First-principles data

crystal & symmetry & case & functional & net magnetization [μB per atom] \\
\hline
Fe$_7$W$_6$ & R-3m & (10-11) facet, thickness t = 4.0 Å & PBEsol+SOC & 0.98 \\